Computed values

r2SCAN meta-GGA predicts that MgBe2Se3 (Cc) (remark: signs depend on the cell's orientation) has an electronic contribution to the Pockels coefficient r33 of 0.50 pm/V, an electronic contribution to the Pockels coefficient r11 of -0.48 pm/V, an electronic contribution to the Pockels coefficient r21 of 0.44 pm/V, an electronic contribution to the Pockels coefficient r62 of 0.45 pm/V, an electronic contribution to the Pockels coefficient r42 of -0.33 pm/V and an electronic contribution to the Pockels coefficient r51 of -0.32 pm/V.
r2SCAN meta-GGA predicts that the XPS Si 2p signal of β-Ca2SiO4 (P2_1/c) (reference: silicon, in space group 227) has an electron binding energy with the valence band edge Ev taken as zero of 98.96 eV, a core-level shift of 0.17 eV, an initial-state term of the binding energy shift ΔEB of -2.00 eV and a BE shift due to core-hole screening of 2.17 eV.